compound	case	theory	Ti 3d component of the MO hosting the attached electron after dissociation of the anion [%]	Cl 3p component of the MO hosting the attached electron after dissociation of the anion [%]	excess-electron MO character beyond the occupied free-atom AO shells in the dissociated anion [%]	rms radius of the added electron's orbital after fragmentation of the anion [Å]
gaseous TiCl4(AsH3)	name: (arsine)tetrachlorotitanium	ωB97M-V//ωB97X-D3(BJ)	72	19	8	1.3